At the hybrid DFT (HSE06) level, N on O's site in amorphous Ga-Zn oxide (Ga:Zn = 2:1) (remark: a learned potential made the glass; not checked against measurements, and a related check on crystals missed) shows a standard deviation over sites of the reaction energy for filling the O vacancy from ½N2 (charge 0 when empty, -1 when filled, Fermi level at the CBM) of 0.53 eV and a standard deviation over sites of the reaction energy for filling the O vacancy from ½N2 (charge +2 when empty, -1 when filled, Fermi level at the CBM) of 0.80 eV.

At the hybrid DFT (HSE06) level, Cl on O's site in amorphous Ga-Zn oxide (Ga:Zn = 1:5) (remark: a learned potential made the glass; not checked against measurements) shows a standard deviation over sites of the reaction energy for filling the O vacancy from ½Cl2 (charge +2 when empty, +1 when filled, Fermi level at the CBM) of 0.72 eV.